{"compound": "the gas-phase dissociative ionization e⁻ + B(SiH3)2 → B(SiH3)⁺ + SiH3 + 2 e⁻", "method": "ωB97M-V//ωB97X-D3(BJ)", "remark": "not checked against measurements", "0 K thermochemical limit for the reaction [eV]": 11.52}
{"compound": "gas-phase DEA reaction GeFI3 + e⁻ → GeFI2⁻ + I", "method": "ωB97M-V//ωB97X-D3(BJ)", "remark": "not checked against measurements", "0 K thermochemical limit for the reaction [eV]": -1.52}
{"compound": "dissociative electron ionisation of isolated Ru(CO)2(PF3) (products: Ru(CO)2, PF3⁺, 2 e⁻)", "method": "r²SCAN-D4//ωB97X-D3(BJ)", "remark": "not checked against measurements", "0 K thermochemical limit for the reaction [eV]": 12.76}
{"compound": "gas-phase dissociative ionization e⁻ + SiF3(OiPr) → SiF2(OiPr)⁺ + F + 2 e⁻", "method": "CCSD(T)//ωB97X-D3(BJ)", "remark": "not checked against measurements", "0 K thermochemical limit for the reaction [eV]": 14.66}
{"compound": "gas-phase dissociative electron attachment e⁻ + Ni(vtms)(CO)2 → Ni(vtms)(CO)⁻ + CO", "system": "vtms: vinyltrimethylsilane", "method": "r²SCAN-D4//ωB97X-D3(BJ)", "remark": "not checked against measurements; the double hybrid and the other functionals disagree", "0 K thermochemical limit for the reaction [eV]": 1.01}
{"compound": "gas-phase dissociative electron attachment e⁻ + GaMe3(AsH3) → GaMe3⁻ + AsH3", "method": "B2GP-PLYP-D3(BJ)//ωB97X-D3(BJ)", "remark": "not checked against measurements", "0 K thermochemical limit for the reaction [eV]": 0.48}
{"compound": "gas-phase ion-pair formation e⁻ + SeMe(iPr) → SeMe⁻ + iPr⁺ + e⁻", "method": "PBE0-D3(BJ)//ωB97X-D3(BJ)", "remark": "not checked against measurements", "0 K thermochemical limit for the reaction [eV]": 8.16}
{"compound": "gas-phase ion-pair formation e⁻ + Si(NMe2)2(OMe) → Si(NMe2)(OMe)⁺ + NMe2⁻ + e⁻", "method": "r²SCAN-D4//ωB97X-D3(BJ)", "remark": "not checked against measurements", "0 K thermochemical limit for the reaction [eV]": 9.30}
{"compound": "the gas-phase ion-pair formation e⁻ + Bi(vinyl)3 → Bi(vinyl)2⁺ + C2H3⁻ + e⁻", "method": "r²SCAN-D4//ωB97X-D3(BJ)", "remark": "not checked against measurements", "0 K thermochemical limit for the reaction [eV]": 8.71}
{"compound": "the gas-phase ion-pair formation e⁻ + NiF(OH) → NiF⁺ + OH⁻ + e⁻", "method": "B2GP-PLYP-D3(BJ)//ωB97X-D3(BJ)", "remark": "not checked against measurements", "0 K thermochemical limit for the reaction [eV]": 11.55}
{"compound": "gas-phase dissociative electron attachment e⁻ + GeMe(SiH3) → Ge(SiH3) + CH3⁻", "method": "CCSD(T)//ωB97X-D3(BJ)", "remark": "not checked against measurements", "0 K thermochemical limit for the reaction [eV]": 2.60}
{"compound": "gas-phase dissociative electron attachment e⁻ + AlH2(NEt2) → AlH(NEt2) + H⁻", "method": "r²SCAN-D4//ωB97X-D3(BJ)", "remark": "not checked against measurements", "0 K thermochemical limit for the reaction [eV]": 2.76}